DFT results

| crystal | space group | case | theory | remark | result |
|---|---|---|---|---|---|
| monoclinic HfNb3CN2 | C2 | - | HSE03 | - | D(E) averaged from about 0.4 eV below to about 0.4 eV above EF 0.338 states/eV per atom |
| tetragonal Sc5Bi4Te | I4/m | point defect O(i) (q = 0), simulation box of 30 atoms | r2SCAN | - | D(E) averaged from about 0.4 eV below to about 0.4 eV above EF 0.237 states/eV per atom |
| hexagonal TaMnB4 | P6/mmm | point defect B(Mn) (q = 0), simulation box of 48 atoms | HSEsol | - | D(E) averaged from about 0.4 eV below to about 0.4 eV above EF 0.194 states/eV per atom; spin polarisation in the vicinity of the Fermi level 0.94 %; maximum spin magnetic moment on a single atom 3.574 μ_B |
| orthorhombic Y4As3Sb | Cmmm | - | HSE12s | - | D(E) averaged from about 0.4 eV below to about 0.4 eV above EF 0.081 states/eV per atom |
| WReSe4 | Pmmn | - | mTASK | - | D(E) averaged from about 0.4 eV below to about 0.4 eV above EF 0.359 states/eV per atom |
| trigonal Ni2CuIn2 | P-3m1 | - | PBEsol | - | D(E) averaged from about 0.4 eV below to about 0.4 eV above EF 0.590 states/eV per atom |
| Mo2PtC | P-3m1 | S substituting for C, 1 in 9 | WC | - | D(E) averaged from about 0.4 eV below to about 0.4 eV above EF 0.762 states/eV per atom |
| rhombohedral Y2VIr3 | R-3m | point defect Va(Ir) (q = 0), simulation box of 24 atoms | HSE06 | - | D(E) averaged from about 0.4 eV below to about 0.4 eV above EF 0.447 states/eV per atom |
| rhombohedral Sc4RhPdGa2 | R-3m | point defect W(Sc) (next to 4 Ga, 3 Pd and 1 Rh), 1 out of 16 | PBEsol | - | D(E) averaged from about 0.4 eV below to about 0.4 eV above EF 0.643 states/eV per atom |
| tetragonal RuIr2Co | I-4m2 | point defect Vac(Co) (q = 0), simulation box of 32 atoms | HSE06 | - | D(E) averaged from about 0.4 eV below to about 0.4 eV above EF 0.824 states/eV per atom |
| hexagonal Sc6AgTe2 | P-62m | point defect Ag(Sc) (q = 0) (4-fold site), simulation box of 27 atoms | OFR2 | - | D(E) averaged from about 0.4 eV below to about 0.4 eV above EF 1.004 states/eV per atom |
| tetragonal Ti4ZnGe7 | I-4m2 | point defect Vac(Zn) (q = 0), simulation box of 48 atoms | HLE17 | - | D(E) averaged from about 0.4 eV below to about 0.4 eV above EF 0.510 states/eV per atom |
| Ga2Al3O8 | C2/m | N substituting for O (site 1 of 3), 1 in 16 | PBEsol | - | D(E) averaged from about 0.4 eV below to about 0.4 eV above EF 0.478 states/eV per atom |
| rhombohedral nickel (Ni) | R-3m | point defect H(i) (q = 0), simulation box of 27 atoms | HISS | doubtful: the run may have ended in a false, metastable or unconverged electronic or spin state | D(E) averaged from about 0.4 eV below to about 0.4 eV above EF 0.155 states/eV per atom; spin polarisation in the vicinity of the Fermi level 7.67 %; total spin magnetic moment of the cell 23.83 μ_B; maximum spin magnetic moment on a single atom 1.117 μ_B |
| SrNiGe3 | I4mm | - | HISS | - | D(E) averaged from about 0.4 eV below to about 0.4 eV above EF 0.255 states/eV per atom |
| hexagonal Hf5ZnSb3 | P63/mcm | point defect In(Sb), In doping level: 16.7% | AM05 | - | D(E) averaged from about 0.4 eV below to about 0.4 eV above EF 0.520 states/eV per atom |